PET-OMAD-S (machine-learned potential) predicts that In₂GaNAs₂ [#156] (at 6 GPa) has a volume of 20.5 Å³/atom.
MACE-MPA-0 (machine-learned potential) predicts that RuIr5 [C2/m] (-3.6% uniaxial strain along [001]) has a volume of 14.1 Å³/atom.
MACE-MPA-0 (machine-learned potential) gives BaSrHfSnO6 [P4/nmm] a volume of 14.4 Å³/atom.
DFT (PBEsol) gives TiGe [#225] a volume of 16.9 Å³/atom.